Calculated properties

Within r2SCAN+D4, the (101) surface of LiBiF4 in I41/a (9.6 Å film) is found to have an electron affinity of 1.56 eV.
A (101) slab of TaLaO<sub>4</sub> in I4<sub>1</sub>/a, No. 88 (thickness t = 14.6 Å) was studied in HSE06 hybrid DFT, where its electron affinity equals 0.91 eV.
Within HISS, a thin film exposing the (11-20) face of PtY<sub>2</sub>As<sub>2</sub> (about 8 Å thick, orientation given in the ordered crystal's axes, with nickel in place of the outermost platinum) is found to have an electron affinity of 3.30 eV.
A (11-20) slab of ScYCSe in P6<sub>3</sub>mc, No. 186 (thickness t = 3.6 Å) was studied in HSE06 hybrid DFT (remark: doubtful: this k-mesh is coarse for a metal), where its electron affinity equals 2.17 eV.
Within DFT (PBEsol), the (001) surface of Rb2MoO2S2 in C2/c (8.4 Å film) is found to have an electron affinity of 3.26 eV.
A (100) slab of SnHfGe<sub>2</sub>O<sub>8</sub> in Imm2, No. 44 (thickness t = 9.8 Å) was studied in HISS, where its electron affinity equals 5.25 eV.
An isolated sheet of BiSbSeTe<sub>2</sub> was studied in DFT-LDA (remark: doubtful), where its electron affinity equals 4.83 eV.
Within r2SCAN+D3(BJ)-ATM, the (001) surface of Cs3AuGe4 in Pmmn (12.2 Å film) is found to have an electron affinity of 2.29 eV.
Within r2SCAN+D3(BJ), an isolated sheet of MoW<sub>3</sub>S<sub>8</sub> in Pm, No. 6 (layer count 1) is found to have an electron affinity of 4.07 eV.
An isolated sheet of Mo<sub>5</sub>Se<sub>8</sub>Te<sub>2</sub> was studied in r2SCAN meta-GGA, where its electron affinity equals 3.76 eV.
Within r2SCAN meta-GGA, the (010) surface of In5NP3As in Cm (4.0 Å film) is found to have an electron affinity of 3.65 eV.
Within HLE16, a (101) slab of scheelite-type WSrO<sub>4</sub> (thickness t = 9.8 Å) is found to have an electron affinity of 2.89 eV.
Within DFT (PBEsol), a (010) slab of Ag<sub>2</sub>ClBr in Fmm2, No. 42 (thickness t = 5.9 Å) is found to have an electron affinity of 4.02 eV.
Within HSE06+D3, an isolated sheet of Zr<sub>3</sub>HfS<sub>8</sub> in R-3m, No. 166 (3L) is found to have an electron affinity of 5.22 eV.
A (110) slab of Sn<sub>2</sub>SrSe<sub>3</sub> in Pmc2<sub>1</sub>, No. 26 (thickness t = 11.3 Å) was studied in r2SCAN meta-GGA, where its electron affinity equals 3.22 eV.
Within HISS, a (11-20) slab of Bi<sub>2</sub>AlGa in R3m, No. 160 (thickness t = 6.7 Å) (remark: doubtful) is found to have an electron affinity of 4.36 eV.